Calculations on tetragonal Al$_3$P$_2$As (No. 119) (+3% equibiaxial strain in (001)) with PBEsol yield a volume of 21.8 Å³/atom.
With r2SCAN, we obtain for half-Heusler TiCoSb (No. 216) (+0.75% equibiaxial strain in (001)) a volume of 16.9 Å³/atom.
With N12, we obtain for MgHg5SSe5 (Cm) a volume of 26.6 Å³/atom.
Calculations on trigonal Sr$_2$CaS$_3$ (No. 164) with MACE-MPA-0 (machine-learned potential) yield a volume of 26.3 Å³/atom.
Calculations on hexagonal YAgAs (No. 194) with r2SCAN yield a volume of 21.0 Å³/atom.
With PBEsol, we obtain for triclinic GePb$_2$Si$_2$C$_4$Sn (No. 1) (-1% [001] uniaxial strain) a volume of 15.9 Å³/atom.
Calculations on stannite-type Cu$_2$CdSiTe$_4$ with LDA yield a volume of 26.7 Å³/atom.
Calculations on cubic HfPdAgGa (No. 216) with LDA yield a volume of 16.0 Å³/atom.